Within rev-vdW-DF2, Sc4Ir7Ge6 (Im-3m, cubic) is found to have a DOS near E_F (about ±0.4 eV) of 0.412 states/eV per atom.

Within HSE, Y2OsNiSi3Ge (Pm) is found to have a DOS near E_F (about ±0.4 eV) of 0.356 states/eV per atom and a mixing energy relative to Y2OsNiGe4 and Y2OsNiSi4 in the Amm2 structure of -31.48 meV/atom.

Within vdW-DF-cx, Cd substituting for Al (4-fold site) in Ba7Al4Ge9 (Fmm2) (1 in 8) is found to have a DOS near E_F (about ±0.4 eV) of 0.336 states/eV per atom.

A neutral missing selenium atom in ThSiSe (I4/mmm, tetragonal) (30-atom cell) was studied in GGA-PBEsol, where its DOS near E_F (about ±0.4 eV) equals 0.304 states/eV per atom.

Within r2SCAN+D3(BJ)-ATM, a neutral oxygen interstitial in BaPtBiO6 (P312, trigonal) (27-atom cell) is found to have a DOS near E_F (about ±0.4 eV) of 0.572 states/eV per atom.

A germanium-on-gallium substitution in TaNiGa (P31m, trigonal) (1 in 9) was studied in GGA-PBEsol, where its DOS near E_F (about ±0.4 eV) equals 0.615 states/eV per atom.

Within r²SCAN, TaNb2Ru5 (Pbam, orthorhombic) is found to have a DOS near E_F (about ±0.4 eV) of 0.501 states/eV per atom.

Within HSE, a neutral missing silicon atom in ScZrSi (P4/nmm, tetragonal) (24-atom cell) is found to have a DOS near E_F (about ±0.4 eV) of 0.588 states/eV per atom.

Neutral nickel on the germanium site (4-fold site) in Ca2Ni4CuGe3 (P-4m2, tetragonal) (30-atom cell) was studied in r²SCAN, where its DOS near E_F (about ±0.4 eV) equals 0.623 states/eV per atom.

Mo2Ir3Co3 (Pm, monoclinic) was studied in r2SCAN+rVV10, where its DOS near E_F (about ±0.4 eV) equals 0.580 states/eV per atom, its electron spin polarization in an energy window around E_F equals 5.21 % and its maximum site-projected spin moment equals 1.437 μB.

Ni substituting for Al in Ti3AlC (R-3m) (1 in 7) was studied in r2SCAN+rVV10, where its DOS near E_F (about ±0.4 eV) equals 0.626 states/eV per atom.

A neutral missing rhodium atom (4-fold site) in MgRh6Si4 (P-6m2, hexagonal) (33-atom cell) was studied in r2SCAN+D3(BJ), where its DOS near E_F (about ±0.4 eV) equals 0.332 states/eV per atom.